Ba<sub>2</sub>NF [R-3m] was studied in HSE06, where its high-frequency dielectric constant ε<sub>∞</sub> equals 4.39, its refractive index (RI) equals 2.09, its refractive index anisotropy (Δn) equals 0.212, its reflectivity below the band gap equals 0.125 and its electronic contribution to the polarizability equals 11.6 Å³ per formula unit. Within r2SCAN and r2SCAN+rVV10, ZnHgSeS [R3m] is found to have a high-frequency dielectric constant ε<sub>∞</sub> of 7.93, a lattice contribution to the permittivity ε<sub>latt</sub> of 6.22, a refractive index (RI) of 2.82, a refractive index anisotropy (Δn) of 0.062, a reflectivity below the band gap of 0.227 and an electronic contribution to the polarizability of 15.9 Å³ per formula unit. Within HSE06, Sn<sub>2</sub>ZnF<sub>6</sub> [P2<sub>1</sub>/c] is found to have a high-frequency dielectric constant ε<sub>∞</sub> of 2.53, a refractive index (RI) of 1.59, a refractive index anisotropy (Δn) of 0.030, a reflectivity below the band gap of 0.052 and an electronic contribution to the polarizability of 13.3 Å³ per formula unit. Cs3Fe2Br9 [P63/mmc] was studied in r2SCAN+U+rVV10 and HSE06, where its high-frequency dielectric constant ε<sub>∞</sub> equals 3.62, its lattice contribution to the permittivity ε<sub>latt</sub> equals 2.99, its refractive index (RI) equals 1.90, its refractive index anisotropy (Δn) equals 0.035, its reflectivity below the band gap equals 0.097 and its electronic contribution to the polarizability equals 50.8 Å³ per formula unit.